DFT results

| Formula | System | Method | Remark | Initial-state ΔBE(O 1s) vs. the O mean in the defect-free film [eV] | Initial-state O 1s core-level binding energy shift relative to the same atom in the defect-free structure [eV] |
|---|---|---|---|---|---|
| amorphous InGaZnO4 | O atom (of a hydroxyl; neighbours Ga at 1.88 Å (which has 4 O), Zn at 2.06 Å (5 O); H at 0.992 Å; 0.99 Å from the defect) at interstitial H (charge +1; as a hydroxyl; nearest metals Zn at 2.3 Å, Ga at 2.4 Å, Zn at 2.8 Å, In at 3.0 Å and Ga at 3.1 Å) | r²SCAN | not checked against measurements; a learned potential made the glass; the structure isn't a minimum in HSE06; includes a lasting rearrangement of the glass; without the cell's charged background, about 0.2 eV higher per unit of positive charge; with the core hole its sign may differ | 1.09 | 1.56 |